Calculated properties

Task: estimate the HSE06 on r2SCAN geometries result for an O atom (neighbours Ga at 1.89 Å (which has 4 O), In at 2.10 Å (4 O), In at 2.14 Å (3 O); 2.63 Å from the defect) at an O vacancy holding one H (charge 0; as H on metal; the missing O was bonded to 2 In and 1 Ga; nearest metals Ga at 1.6 Å, In at 2.3 Å, In at 3.2 Å, Ga at 3.3 Å and In at 3.6 Å) in amorphous InGaZnO4 of low density (4.75 g/cm³) (remark: not checked against measurements; a learned potential made the glass; this form is never the stable one in HSE06).
Answer: ¹⁷O isotropic hyperfine coupling constant -115 MHz, smallest-magnitude principal value of the ¹⁷O hyperfine tensor -103 MHz, principal ¹⁷O HFCC (middle in magnitude) -103 MHz and largest-magnitude principal value of the ¹⁷O hyperfine tensor -139 MHz